{"compound": "H-terminated Si(100)-(2×1) (one H per dimer atom)", "system": "band of the bend of CH bonded to two C (the 5th highest in wavenumber of 9 such; 2 modes per cell) at the reacting site after the step Si-H* + SiPh(OMe)3 → Si-SiPh(OMe)2* + MeOH, A_cell = 1.2 nm²", "method": "rev-vdW-DF2", "remark": "not checked against measurements; the product may have lower forms", "infrared band strength per cell for out-of-plane polarisation [km/mol]": 0.0}
{"compound": "normal spinel magnesium aluminate", "system": "rhenium on the aluminum site", "method": "r2SCAN", "remark": "the spin is unsure", "number of unpaired electrons (q = -2)": 0.0, "Re local moment for q = +3 (PAW sphere) [Bohr magnetons]": 0.82, "Re local moment for q = +2 (PAW sphere) [Bohr magnetons]": 1.68, "Re local moment for q = +1 (PAW sphere) [Bohr magnetons]": 2.53, "Re local moment for q = 0 (PAW sphere) [Bohr magnetons]": 1.74, "Re local moment for q = -1 (PAW sphere) [Bohr magnetons]": 0.88}